First-principles data

With r2SCAN, we obtain for the neutral germanium vacancy (site 2 of 7) in ordered Sn0.375Ge0.4375Si0.1875 (space group Pm, no. 6) (32-atom cell, from the pure elements) (remark: doubtful) a formation energy of 1.95 eV.

With HSE06, we obtain for a neutral Co-on-Hf antisite in Hf2Co6B (space group P4/mmm) (36-atom cell, from the pure elements) (remark: doubtful: it includes the strain energy of another functional's geometry) a formation energy of -0.52 eV.

Calculations on a neutral arsenic-on-indium antisite defect in InGa2AlAs4 (space group Pmm2, no. 25) (32-atom cell, from the pure elements) with r²SCAN+D4 yield a formation energy of 2.10 eV.

With PBEsol, we obtain for a neutral palladium-on-magnesium antisite defect in MgFe2Pd9 (space group P4/mmm, no. 123) (48-atom cell, from the pure elements) a formation energy of 1.74 eV.